Simulation summary

Formula & Space group & Method & Remark & Result \\
\hline
trigonal RuCs$_{2}$F$_{6}$ & P-3m1 & GGA-PBEsol & without LO-TO splitting & highest zone-center phonon frequency 574 cm⁻¹ \\
K$_2$MoF$_6$ & P$\bar{3}$m1, No. 164 & TPSS & - & net magnetic moment 0.2 μB per atom \\